DFT-r2SCAN gives La2Ni4ZnGe3 in P4mm an enthalpy of formation of -0.59 eV per atom.

r2SCAN+rVV10 predicts that CuAu(101) on Al2O3(01−12) (corundum structure) (remark: this method failed a lab check: a work of adhesion's change between two substrates) has an interfacial cleavage energy of 0.940 J/m^2, an adhesion work (no more than twice the surface energy of the metal) of 0.940 J/m^2 and a wetting angle of 109 degrees.

r2SCAN with HSE06 band edges gives Gd on InAlAs2(001) (remark: this method failed a lab check: a barrier's change between two contacts on one III–V crystal; this method failed a lab check: a barrier's change between two nitrides or other such compounds on Si or Ge; 4f levels left out) a Schottky barrier height for electrons of 0.456 eV and a Schottky barrier height for holes of 0.904 eV.

r2SCAN+rVV10 with HSE06 band edges predicts that D03 Fe3Si(111) deposited on trigonal La2O2S(0001) (remark: this method failed a lab check: a barrier's change between two metals on one substrate) has a Schottky barrier height for electrons of 1.33 eV and a Schottky barrier height for holes of 2.75 eV.

HSE06 + SOC predicts that the InxAl1−xSb (x = 0.25)/In0.75Ga0.25As0.875Sb0.125 heterojunction (substrate: AlSb(001)) (remark: a layer has next to no gap) has a conduction band offset Ec(In0.75Ga0.25As0.875Sb0.125) − Ec(In0.25Al0.75Sb) of -1.44 eV, a valence band offset Ev(In0.25Al0.75Sb) − Ev(In0.75Ga0.25As0.875Sb0.125) of 0.119 eV, a calculated Eg(In0.25Al0.75Sb) of 1.35 eV and a calculated Eg(In0.75Ga0.25As0.875Sb0.125) of 0.0281 eV.

DFT-r2SCAN predicts that ZrSi2 in Cmcm has an energy liberated by reaction with solid Al of 0.04 eV per Al atom and a weight gain in the first step of aluminum uptake of 54.9 %.

r2SCAN+rVV10 predicts that orthorhombic Rb2PtS2(001) on SiO2(001) [P4_12_12] has a shortest distance across the interface of 2.18 Å and an interface dipole potential of -5.89 eV.

r2SCAN+rVV10 with HSE06 band edges predicts that the hexagonal MoSe2(0001)/orthorhombic Cs2P3(111) heterojunction has a valence band offset Ev(MoSe2) − Ev(Cs2P3) of -0.936 eV and a conduction band offset Ec(MoSe2) − Ec(Cs2P3) of -0.923 eV.

r2SCAN+rVV10 predicts that fcc Ag(111) on ilmenite-type CaSnO3(0001) has a shortest distance across the interface of 2.85 Å and an interface dipole potential of 2.52 eV.

r2SCAN+rVV10 predicts that fcc Au(111) on rhombohedral KBrO3(11-20) (remark: this method failed a lab check: work of separation) has a work of separation (WoS) of 0.393 J/m^2.

r2SCAN+rVV10 gives rhombohedral Sb2Te3(0001) on cubic SrS(100) a work of separation (WoS) of 0.324 J/m^2, a shortest distance across the interface of 3.53 Å and an interface dipole potential of 0.360 eV.

DFT-r2SCAN predicts that a Bi3Ta electrode on a-ZrO2 (remark: a learned potential made the glass; this method failed a lab check: effective work function on HfO₂) has an effective work function of the metal on the dielectric of 4.16 eV.

r2SCAN+rVV10 gives cubic MgAl2O4(110) on cubic GeTe(110), fit 2 a work of separation (WoS) of 0.907 J/m^2, a shortest distance across the interface of 1.87 Å and an interface dipole potential of 0.177 eV.

HSE06 + SOC gives GaAs0.25Sb0.75/Al0.4375Ga0.5625As0.5Sb0.5 on InAs(001) a conduction band offset Ec(Al0.4375Ga0.5625As0.5Sb0.5) − Ec(GaAs0.25Sb0.75) of 0.283 eV, a valence band offset Ev(GaAs0.25Sb0.75) − Ev(Al0.4375Ga0.5625As0.5Sb0.5) of 0.287 eV, a calculated Eg(GaAs0.25Sb0.75) of 0.377 eV and a calculated Eg(Al0.4375Ga0.5625As0.5Sb0.5) of 0.947 eV.

r2SCAN+rVV10 gives tetragonal Zr2Ni(101) on trigonal PtS2(0001) (remark: this method failed a lab check: work of separation) a work of separation (WoS) of 3.38 J/m^2.

r2SCAN+rVV10 with HSE06 band edges predicts that the 2D heterostructure PtTeSe/MoSSe (remark: this method failed a lab check: barrier for holes) has a valence band offset Ev(MoSSe) − Ev(PtTeSe) of -0.00309 eV.

r2SCAN+rVV10 gives hexagonal V2AlC(0001) on hexagonal MoN(10-11), fit 2 a work of separation (WoS) of 5.01 J/m^2, a shortest distance across the interface of 2.05 Å and a contact potential difference of 1.05 eV.

r2SCAN+rVV10 gives scheelite CaWO4(001) on tetragonal TlAlF4(001) a work of separation (WoS) of 0.200 J/m^2, a shortest distance across the interface of 3.16 Å and an interface dipole potential of 0.452 eV.

r2SCAN+rVV10 predicts that I41/amd WB(001) on Pmmn Cu3Sn(001) has a work of separation (WoS) of 2.57 J/m^2, a shortest distance across the interface of 2.12 Å and a contact potential difference of 0.0889 eV.

r2SCAN+rVV10 with HSE06 band edges gives the 2D heterostructure ZrNCl/TiNBr a conduction band offset Ec(ZrNCl) − Ec(TiNBr) of 0.831 eV.

r2SCAN+rVV10 predicts that Ru(0001) on Hf-ended SrHfO3(101) (orthorhombic perovskite structure) has an interfacial distance of 2.13 Å.

r2SCAN+rVV10 gives Fm-3m Ag(110) on Ia-3 Sc2O3(110) (remark: this method failed a lab check: work of separation) a work of separation (WoS) of 0.902 J/m^2.

r2SCAN+rVV10 with HSE06 band edges gives tetragonal TiAl3(001) deposited on cubic CdS(100) (remark: this method failed a lab check: a barrier's change between two metals on one substrate) a Schottky barrier height for electrons of 0.703 eV and a Schottky barrier height for holes of 1.41 eV.

r2SCAN+rVV10 with HSE06 band edges gives Pnma GeS(001) on Fm-3m SrO(100) a valence band offset Ev(GeS) − Ev(SrO) of 1.73 eV and a conduction band offset Ec(GeS) − Ec(SrO) of -1.35 eV.

r2SCAN+rVV10 gives P63/mmc Mo2GaC(0001) on P63/mmc SrAgP(10-10) (remark: this method failed a lab check: work of separation) a work of separation (WoS) of 2.76 J/m^2.

r2SCAN+rVV10 with HSE06 band edges predicts that the orthorhombic PdS2(001)/cubic BaSnO3(110) heterojunction has a valence band offset Ev(PdS2) − Ev(BaSnO3) of 2.51 eV and a conduction band offset Ec(PdS2) − Ec(BaSnO3) of 0.829 eV.

r2SCAN+rVV10 with HSE06 band edges predicts that P21/m Ta2Se3(10-1) on I4/mmm Bi2O2Se(103) (remark: this method failed a lab check: a barrier's change between two metals on one substrate) has a Schottky barrier height for electrons of -0.592 eV and a Schottky barrier height for holes of 1.54 eV.

r2SCAN+rVV10 gives rhombohedral Sb2Te2Se(0001) on tetragonal SnO2(101) a work of separation (WoS) of 0.429 J/m^2, a shortest distance across the interface of 2.85 Å and an interface dipole potential of -0.980 eV.

r2SCAN+rVV10 gives hexagonal AlB2(10-12) on hexagonal Ti3Se4(10-10) a shortest distance across the interface of 2.11 Å.

r2SCAN+rVV10 predicts that rhombohedral RbNdO2(10-14) on cubic GaN(110) has a work of separation (WoS) of 0.919 J/m^2, a shortest distance across the interface of 1.88 Å and an interface dipole potential of -2.35 eV.

r2SCAN+rVV10 with HSE06 band edges predicts that Pmmn CuTe(001) on Fm-3m KBr(110), fit 3 (remark: this method failed a lab check: a barrier's change between two metals on one substrate) has a Schottky barrier height for electrons of 3.51 eV and a Schottky barrier height for holes of 2.01 eV.

r2SCAN+rVV10 predicts that P4/mbm Ta3B2(100) on P3121 Te(10-10) has a shortest distance across the interface of 2.25 Å and an interface dipole potential of -1.22 eV.